First-principles data

tetragonal WCr₄ [I4/m, no. 87] / r²SCAN / magnetic moment: 0.00 μB/atom
orthorhombic CsEu(BH₄)₃ [P2₁2₁2, no. 18] / r²SCAN / magnetic moment: 0.41 μB/atom
rhombohedral Ti₂V₃Cr [R-3m, no. 166] / r²SCAN / magnetic moment: 0.33 μB/atom
monoclinic GeVSe₃ [P2₁/m, no. 11] / r2SCAN+rVV10 / magnetic moment: 0.00 μB/atom
monoclinic CsMnTiBr₆ [C2, no. 5] / r2SCAN+U+rVV10 / magnetic moment: 0.67 μB/atom
monoclinic Cs₄Rb₂ZnCoO₅ [Cm, no. 8] / r2SCAN+U / magnetic moment: 0.00 μB/atom
orthorhombic AgCrGeS₃ [Cmcm, no. 63] / r²SCAN / magnetic moment: 0.00 μB/atom
trigonal La₆Co₂Ir [P-31m, no. 162] / r2SCAN+rVV10 / magnetic moment: 0.06 μB/atom
tetragonal Ta₃ReRu [P4/mmm, no. 123] / r²SCAN / magnetic moment: 0.05 μB/atom
cubic U₂Ni₂₁B₆ [Fm-3m, no. 225] / r²SCAN / magnetic moment: 0.03 μB/atom
rhombohedral Mg₃HfFe₈ [R3m, no. 160] / r²SCAN / magnetic moment: 1.51 μB/atom
tetragonal MoCrRh₆ [P4/mmm, no. 123] / r²SCAN / magnetic moment: 0.28 μB/atom